Calculated properties

a collision-limit estimate on ωB97M(2)//PBE0-D3(BJ) with Lindemann falloff predicts that the gas-phase reaction Si3H8 → SiH3SiH2 + SiH3 (remark: not checked against measurements) has a log10 of the upper limit to the rate constant in s⁻¹ at 300 °C in 100 Pa of N2 of -10.0.
r²SCAN+rVV10 predicts that Si(OH)(OtBu)3 adsorbed on α-cristobalite SiO2(101) with 4.9 single silanols per nm² (molecular adsorbate, areal density 0.61 nm⁻²) has a surface deformation energy of 0.21 eV, a deformation energy of the adsorbate of 0.16 eV, an interaction energy between the deformed adsorbate and the deformed surface of -1.90 eV and an adsorption energy contribution from nonlocal vdW correlation of -0.64 eV.
collision-limit rate theory on PBE0-D3(BJ)//ωB97X-D3(BJ) predicts that the gas-phase ligand-exchange reaction CoCl2 + BH3 → CoHCl + BH2Cl (remark: not checked against measurements; no saddle was found, and the real rate may be far lower) has a log10 of the upper-bound bimolecular rate constant in cm³/(molecule·s) at 100 °C (high-pressure limit) of -15.5, a log10 of the upper-bound bimolecular rate constant in cm³/(molecule·s) at 200 °C (high-pressure limit) of -13.8, a log10 of the upper-bound bimolecular rate constant in cm³/(molecule·s) at 300 °C (high-pressure limit) of -12.8 and a log10 of the upper-bound bimolecular rate constant in cm³/(molecule·s) at 400 °C (high-pressure limit) of -12.0.
PBE0-D3(BJ)//ωB97X-D3(BJ) predicts that the loss of F⁻ from SiF(NCO) on gas-phase electron attachment to leave neutral Si(NCO) (remark: not checked against measurements) has an Eth (thermochemical, 0 K) of 2.89 eV.
r2SCAN gives an O atom (bonded to 2 Ga and 1 Zn at 1.87 to 1.94 Å) in amorphous multicomponent oxide with In, Ga and Zn cations in a mole ratio of 1:3:2 (undefected host, quenched structure no. 2) (remark: such values missed their lab check; a learned potential made the glass) an oxygen-17 quadrupolar coupling C_Q of 5.36 MHz and an electric field gradient asymmetry parameter of 0.56.
HSE06 gives interstitial H in amorphous In-Ga-Zn oxide (In:Ga:Zn = 3:1:2) (mean over sites) (remark: a learned potential made the glass; not checked against measurements; some of its traps are shallow in r2SCAN, and may ionise in a larger cell) an energy of a hydroxyl with two nearby trapped electrons relative to the hydride in charge state -1 of -0.24 eV.
ωB97X-D3(BJ) gives the reactant complex of the gas-phase oxidative addition CoCp(CO) + H2O → CoHCp(OH)(CO) (S = 1) an entropy change from the isolated reactants at 298 K and 1 bar of -116.5 J/(mol K), a net Hirshfeld charge on the first reactant moiety of -0.17 e and a Nα − Nβ on the first reactant fragment of 1.95.
transition-state theory on rev-vdW-DF2//r²SCAN+rVV10 gives the reaction Ru(tmm)(CO)3 → C7H5O3Ru* + H* (by C-H scission; Ru(tmm)(CO)3 = tricarbonyl(trimethylenemethane)ruthenium) at a full inhibitor layer of CF3COOH (bound by CF3COOH → C2O2F3* + ½ H2; 6.3 per nm²) on clean Ru(0001) (in-plane cell area 1.57 nm², pressure of the gas 10 Pa) (remark: not checked against measurements; a surface atom is drawn up, over an unknown barrier; from a constrained structure, not a true saddle; the final products' energy is unknown; the inhibitors move aside, over an unknown barrier; with estimated vibrations) a log10 of net reaction events per site per second at 150 °C, disregarding competing reactions of -85.1, a log10 of net reaction events per site per second at 250 °C, disregarding competing reactions of -69.1 and a log10 of net reaction events per site per second at 350 °C, disregarding competing reactions of -58.2.
HISS predicts that self-trapped holes (a peroxide at charge +2) in amorphous In2O3 (on atoms within a few Å of an O site at the top of the valence band, originally bonded to In at 2.06 Å, In at 2.10 Å, In at 2.12 Å) (remark: a learned potential made the glass; not checked against measurements, and a related check on crystals missed; a single hole may be bound too weakly; one site in one model; includes a lasting rearrangement of the glass) has a correlation energy U of 0.17 eV.
ωB97M-V//ωB97X-D3(BJ) gives the gas-phase dissociative ionization e⁻ + HfCl4 → HfCl3 + Cl⁺ + 2 e⁻ (remark: not checked against measurements) an Eth (thermochemical, 0 K) of 18.21 eV.
r2SCAN predicts that an In atom (bonded to 6 O; to 5 O without the defect; 2.61 Å from the defect) at interstitial H (charge -1; as a hydroxyl; nearest metals Ga at 2.4 Å, In at 2.6 Å, Ga at 2.7 Å, Zn at 2.8 Å and In at 3.3 Å) in amorphous InGaZnO4 (remark: such values missed their lab check, which had only other elements; a learned potential made the glass; it may ionize in a larger cell; metals trap two of the electrons, and in HSE06 such forms are almost never as stable as charge +1) has a quadrupole coupling constant C_Q of ¹¹⁵In of -178 MHz and an electric field gradient asymmetry parameter of 0.60.
PW6B95-D3(BJ)//ωB97X-D3(BJ) gives the reactant complex of the gas-phase oxidative addition Rh(C2H4)Cp + SiH2Cl2 → RhH(SiHCl2)(C2H4)Cp (singlet spin state) (remark: not checked against measurements) a ΔH_298 with respect to the isolated reactants of -67.4 kJ mol⁻¹.
HSE06 + Boltzmann transport with a constant mean free path predicts that Al2NiSc in Cmcm (relaxed using the r2SCAN functional, a the shortest axis and b the longest) (remark: not checked against measurements) has a transverse ordinary magnetoresistance Δρ/ρ0 (three-axis mean, B × mean free path = 100 T·nm) of 0.78 %, a transverse ordinary magnetoresistance Δρ/ρ0 (three-axis mean, B × mean free path = 1000 T·nm) of 21 %, a three-axis-averaged longitudinal orbital magnetoresistance at Bλ = 100 T·nm of 0.39 % and a three-axis-averaged longitudinal orbital magnetoresistance at Bλ = 1000 T·nm of 10 %.
LDA predicts that zb-ZnO:Sr with Sr on 25% of cation sites (fully relaxed, single Zn36Sr12O48 SQS) (remark: not checked against measurements) has an a lattice parameter of 4.687 Å.
r²SCAN+rVV10 predicts that one vanadium atom on an unsupported 1T-phase PtSe2 monolayer with one selenium vacancy on the upper side (at its adsorption site for approach from above) (remark: this method missed its lab check) has a height above the mid-plane of the sheet of 1.03 Å.
rev-vdW-DF2 predicts that MoO(CH2CHCH2) adsorbed on Mo(110) already carrying 10.7 O adatoms per square nanometre (periodic surface cell of 1.12 square nanometres) (remark: this method missed its lab check on clean surfaces; the layer rearranges into a higher form than its reference, and a lower one may exist; the layer has a lower arrangement that the search missed) has a ΔEf [Mo(s), CH4(g), H2O(g), H2(g) reference] of 2.18 eV and a weakening of adsorption relative to the clean surface (positive if weaker) of 1.73 eV.